Calculations on B2H6 on hydroxylated hexagonal La2O3(0001) at 10.0 OH nm⁻² (adsorbed without dissociation, 0.83/nm²) with r2SCAN+rVV10 (remark: one of several forms of this termination; the surface is metastable, as it has a lower form; at best metastable, as a reacted form is lower in r2SCAN+rVV10) yield a min. nonbonded d(H···La), H in adsorbate, La in surface of 3.12 Å and a largest Δd(B-H) on adsorption of 0.018 Å.